Simulation summary

## amorphous InGaZnO4 quenched at 270 K/ps, O atom (bonded to 2 In and 1 Ga; to 2 In, 1 Ga and 1 Zn without the defect; 2.37 Å from the defect) at interstitial H (charge -1; as H on metal; nearest metals Zn at 1.6 Å, In at 1.8 Å, Ga at 2.5 Å, Zn at 3.0 Å and In at 3.2 Å)
r2SCAN results
remark: not checked against measurements; a learned potential made the glass; usually not the lowest form at this charge; without the cell's charged background, about 0.2 eV higher per unit of positive charge; with the core hole its sign may differ
ΔEB(O 1s, initial state) with respect to the pristine-film O average: -0.11 eV
O 1s binding energy shift in the initial-state approximation, relative to the same atom without the defect: -0.47 eV